[DFT-r2SCAN] TiB2 (#191), Re in solid solution, chemical potentials bounded by the elemental phases or spontaneous vacancy formation, competing compounds not considered (remark: this method missed its lab check; may not be converged with the cell's size; this route is in doubt): equilibrium activation energy of diffusion by Ti vacancies, from its most stable site (Ti-rich) = 11.39 eV, equilibrium activation energy of diffusion by Ti vacancies, from its most stable site (B-rich) = 8.02 eV
[RPBE on r2SCAN geometries] TiRu (#221), Hf in solid solution, chemical potentials bounded by the elemental phases or spontaneous vacancy formation, competing compounds not considered (remark: the same calculation in r2SCAN missed its lab check): equilibrium activation energy of diffusion by Ti vacancies, from its most stable site (Ru-rich) = 4.38 eV, equilibrium activation energy of diffusion by Ti vacancies, from its most stable site (Ti-rich) = 5.86 eV